Calculated properties

* In2GaAlSb3As (space group P1, No. 1), +2% biaxial strain in the (001) plane: r²SCAN calculated lowest direct band-gap energy E_dir 0.281 eV
* MgCd2AsClI2 (space group Pm, No. 6), on the lattice of MgZn2AsClI2: HSE06 calculated lowest direct band-gap energy E_dir 1.645 eV
* AsTeBr (space group P63mc, No. 186): rev-vdW-DF2 calculated lowest direct band-gap energy E_dir 0.951 eV
* Y2InTaO7 (space group Ama2, No. 40): DD-r2SCANH+SOC calculated lowest direct band-gap energy E_dir 5.905 eV
* Sr2Ca2Bi2S (space group I4/mmm): GW (G₀W₀@HSE06) calculated lowest direct band-gap energy E_dir 1.415 eV
* MgZrN2 (space group R-3m): r²SCAN calculated lowest direct band-gap energy E_dir 2.481 eV
* CsLi2BiBr6 (space group R-3, No. 148), +1% biaxial strain in the (10-10) plane: HSE06 calculated lowest direct band-gap energy E_dir 4.309 eV
* LiScSe2 (space group P-3m1), on the lattice of LiScS2: HSE06 calculated lowest direct band-gap energy E_dir 2.632 eV